hybrid DFT (HSE06) run on HfVSe4, sheet, +1% biaxial strain in its plane finished: largest spin moment on one atom = 1.580 μB
PBE+U run on strontium nickel gallium oxide SrNi2Ga2O7 (C2/c) finished: largest spin moment on one atom = 2.060 μB
DFT (r2SCAN) run on cobalt zinc telluride CoZnTe2 (P-4m2) finished: largest spin moment on one atom = 2.077 μB
DFT (PBE) run on intermetallic LiYFe (Pnma) finished: largest spin moment on one atom = 2.440 μB
DFT (LDA) run on intermetallic Mn3PdNi4 (Cmmm) finished: largest spin moment on one atom = 3.375 μB
PBE+U run on Eu3Sb2As2 (Fdd2) finished: largest spin moment on one atom = 6.730 μB
PBE+U run on potassium cobalt oxide K4CoO3 (Cc) finished: largest spin moment on one atom = 2.540 μB
DFT (r2SCAN) run on magnesium nickel oxide Mg4Ni6O13 (Fmm2) finished: largest spin moment on one atom = 1.860 μB
DFT (LDA) run on cobalt cadmium chromium oxide CoCdCr4O8 (F-43m) (remark: not the ground state) finished: largest spin moment on one atom = 2.701 μB
DFT (r2SCAN) run on YPb2Mn3O8 (P4/mmm) finished: largest spin moment on one atom = 3.940 μB
DFT (PBEsol) run on VCrCl6, sheet, +0.5% uniaxial strain in its plane, at right angles to a shortest lattice vector finished: largest spin moment on one atom = 2.862 μB
BLYP+U run on MnS (Cmc21) finished: largest spin moment on one atom = 4.420 μB; vs measured: MnS (α, Fm-3m): ordered moment 5 μB (for Mn, low temperature, neutron diffraction)
DFT (PBE) run on Pb2MnS3 (C2/m), +1.6% biaxial strain in the (100) plane finished: largest spin moment on one atom = 4.215 μB
AM05 run on Tl2LiFeF6 (P-3m1) finished: largest spin moment on one atom = 4.098 μB
DFT (PBE) run on La2Cr2In (Pbam) finished: largest spin moment on one atom = 2.670 μB
DFT (r2SCAN) run on Mn2P2O7 (C2/m), started as C2/m finished: largest spin moment on one atom = 4.566 μB